First-principles data

At the GAM level, Bi6Se2S4Te3 (#8) (remark: doubtful: it includes the strain energy of another functional's geometry) shows an energy of formation of -0.1 eV/atom.
At the BEEF-vdW level, the (001) surface of inverse trirutile WV2O6 (4.3-Å-thick slab) shows a density of states within about 0.2 eV of the Fermi level of 0.406 states/eV per atom, a spin polarisation near the Fermi level of 67.13 % and a largest spin moment on one atom of 1.640 μB.